First-principles data

c-indium sesquioxide, Ga_{In}–Ti_{In} center, q = +1, 6-fold coordinated In site, host In–O bond lengths 2.13–2.23 Å by r2SCAN (remark: such values missed their lab check) → initial-state O 1s binding-energy shift from the perfect crystal (one atom 2.9 Å from the defect's centre, the lower in value of 2 sorts there) 0.25 eV, initial-state O 1s binding-energy shift from the perfect crystal (one atom 2.9 Å from the defect's centre, the higher in value of 2 sorts there) 0.44 eV, initial-state O 1s binding-energy shift from the perfect crystal (one atom 3.6 Å from the defect's centre) 0.45 eV, initial-state O 1s binding-energy shift from the perfect crystal (one atom 3.8 Å from the defect's centre) 0.44 eV, initial-state O 1s binding-energy shift from the perfect crystal (one atom 3.9 Å from the defect's centre) 0.36 eV, initial-state O 1s binding-energy shift from the perfect crystal (one atom 4.0 Å from the defect's centre) 0.20 eV
aqueous H2O2–HCl oxidation of the Ge–H bond of Ge(GeH3)3–H as a molecular model of germanium, one-step oxidation mechanism, with 3 additional explicit waters, etchant as a preformed complex at 1 M by LC-ωPBE-D3(BJ)/SMD//B3LYP-D4 (remark: this method missed its lab check; the change with temperature is unreliable; ωB97M-V's barriers for Ge and SiGe are far above those from measured etch rates) → log10 of the Eyring rate per bond in s⁻¹ (80 °C, 1 mol/L of preassociated etchant) -9.6
cubic niobium(IV) carbide (Fm-3m), stretched along [111], otherwise unconstrained by r2SCAN (remark: past the first instability in r2SCAN) → stiffness of the softest long-wavelength acoustic wave (at 12.5% tensile strain) 100.4 GPa, stiffness of the softest long-wavelength acoustic wave (at 15% tensile strain) 71.2 GPa, stiffness of the softest long-wavelength acoustic wave (at 17.5% tensile strain) 42.3 GPa, stiffness of the softest long-wavelength acoustic wave (at 27.5% tensile strain) -47.0 GPa
MgO in the rock-salt structure with Be occupying 4 of the 16 Mg sites in the cell, single special quasirandom structure, (111) film coherently strained to NbN, SG P1, pseudocubic a ≤ b ≤ c by LDA (remark: not checked against measurements; the rock-salt cell is probably only metastable; the rock-salt cell is far from its ideal form; for one orientation of the dopants; the film keeps a shear from its dopants' order) → lattice constant a 4.226 Å, lattice constant b 4.228 Å, lattice constant c 4.426 Å
amorphous indium-zinc oxide (1:5 In:Zn), O atom (bonded to 4 Zn; 3.04 Å from the defect) at an O vacancy (charge +2; the missing O was bonded to 1 In and 3 Zn; nearest metals Zn at 2.2 Å, In at 2.3 Å, Zn at 2.3 Å, Zn at 2.5 Å and Zn at 3.3 Å) by r2SCAN (remark: not checked against measurements; a learned potential made the glass; without the cell's charged background, about 0.2 eV higher per unit of positive charge; with the core hole its sign may differ) → initial-state O 1s binding-energy shift (relative to its element's mean in the defect-free film) -0.17 eV, initial-state O 1s binding-energy shift (relative to the same atom without the defect) -0.02 eV
amorphous indium-gallium oxide (1:5 In:Ga), O atom (bonded to 3 Ga; 3.05 Å from the defect) at an O vacancy (charge 0; the missing O was bonded to 3 Ga; nearest metals Ga at 1.7 Å, Ga at 2.2 Å, Ga at 2.2 Å, Ga at 3.4 Å and Ga at 3.5 Å) by LAK on r2SCAN geometries (remark: such values missed their lab check; a learned potential made the glass; includes a lasting rearrangement of the glass) → quadrupole coupling C_Q of ¹⁷O 4.59 MHz
diamond cubic elemental silicon, Ge_{Si}–Te_{Si} center, charge +1, spin 1/2, about C3v symmetry, nucleus: Si with 4 Si at 2.36 Å, 4.47 Å from the atom with the most spin, mean of 3 alike by PBEsol on HSE06 geometries (remark: probably depends on the cell's size; sensitive to the k-mesh; the isotropic part lacks core polarization) → isotropic ²⁹Si hyperfine coupling a -17.6 MHz, axial ²⁹Si hyperfine coupling b (A∥ = a + 2b) 0.07 MHz
SnO2 with an amorphous structure, reaction Sn-O + NH3 → Sn-NH2 + H-O of one molecule with one Sn-O bond, single representative site, r(Sn–O) = 2.12 Å, 6 O on the attacked Sn, 4 Sn on the leaving O, angles to the bond 95°/100°/117° by transition-state theory on r2SCAN+rVV10 (remark: not checked against measurements; a learned potential made the glass; other bonds change too; includes the molecule's move from another atom, where it may react more easily; no tunnelling or back reaction) → log10 of the prefactor in s⁻¹ (including the zero-point term, 25 °C) 14.4, log10 of the prefactor in s⁻¹ (including the zero-point term, 400 °C) 13.5, log10 of the prefactor in s⁻¹ (including the zero-point term, 900 °C) 13.3